{"formula": "α-cristobalite SiO2(101) with 4.9 single silanols per nm²", "case": "Si atom (in Cl2HO3Si; bonded to O and 2 Cl, and to O of the surface) of the adsorbed product of the step O-SiHCl2* + O3 → O-SiCl2(OOOH)* (earlier: SiHCl3 binds at O-H and loses Cl as HCl), coverage 0.61 per nm²", "xc": "HSE06 ΔSCF on r2SCAN+rVV10 geometries", "remark": "not checked against measurements; the product may have lower forms", "Si 2p3/2 core-level shift relative to Si bonded to H and 3 Cl in gas-phase SiHCl₃ [eV]": -0.35}
{"formula": "β-Si3N4(0001) with 6.0 NH2 and 6.0 NH per nm²", "case": "reaction N-Zr(C5H5)(NMe2)2* + NH3 + NH3 → N-Zr(C5H5)(NH2)(NMe2)* + HNMe2 + NH3 (co-reactant's ligand exchange; following N-H* + ZrCp(NMe2)3 → N-Zr(C5H5)(NMe2)2* + HNMe2; the grafted Zr is bonded to one NH of the surface), 1.50 nm² cell", "xc": "r2SCAN+rVV10", "remark": "not checked against measurements", "joint adsorption energy of both molecules before reaction, negative if bound [eV]": -0.71, "overall reaction energy ΔE (isolated reactants → isolated products) [eV]": 0.24, "energy of the separated products relative to the separated reactants for the best site identified [eV]": -0.04, "reaction energy from isolated reactants to adsorbed products (before desorption) [eV]": -0.42, "desorption energy of both products into the gas phase [eV]": 0.66}
{"formula": "uncharged 180° domain wall in an NbOI2-type monolayer of NbOFCl (F above, Cl below)", "case": "started between two pairs of chains, two walls per 2 cells", "xc": "DFT (PBEsol)", "remark": "not checked against measurements; the wall may be at a saddle, and functionals differ widely", "domain-wall energy per unit length (negative when stripes are favoured) [meV/Å]": -0.27, "maximum polar displacement between domain walls normalized to the single-domain value": 1.03}
{"formula": "a shorted capacitor of polar (Pca21) HfO2 (001) between W(110) electrodes", "case": "10 cation planes thick, bcc W strained to fit the film, abrupt single-domain model, polarization counted from cubic fluorite, at the interface that the polarization points toward", "xc": "r2SCAN+rVV10", "remark": "not checked against measurements", "distance along the interface normal from the film's last cations to the 1st electrode layer [Å]": 2.55, "rumpling of the electrode's first atomic plane [Å]": 0.37, "Q_Bader/A of the electrode's nearer half [e/nm²]": -0.14, "average Bader charge per O atom in the film's outermost O layer [e]": -1.26, "z(outermost O) − z(outermost cations) in the film (z pointing outward) [Å]": 0.87}